Q: What does DD-r2SCAN + one-dimensional multiphonon theory with HSE06 coupling give for a F substitutional on As (F_As) in ZB gallium arsenide (net spin 1 μB at charge +1 and 0 μB at charge 0) (remark: one charge is never the lowest (negative U); it has rearranged away from the named sites; one vibration describes it poorly; other routes probably dominate; such values missed their lab check badly, and real capture can be far faster)?
A: The direct multiphonon capture cross-section at 300 K (electron capture at charge +1) is 8.5e-15 cm².

Q: What does r2SCAN + one-dimensional multiphonon theory with HSE06 coupling give for Cr on Ti's site in anatase TiO2 [I41/amd] (net spin 2 μB at charge +2 and 1 μB at charge +1) (remark: the same atoms are lower as another defect; the spin is unsure; the host also self-traps holes; from an extrapolated curve; such values missed their lab check badly, and real capture can be far faster)?
A: The direct multiphonon capture cross-section at 300 K (hole capture at charge +1) is 1.5e-18 cm².